Mg3Sn in Pm-3m, neutral Sn-on-Mg antisite, 32-atom cell, Sn-rich; GGA-PBEsol (remark: doubtful); energy of formation: -0.30 eV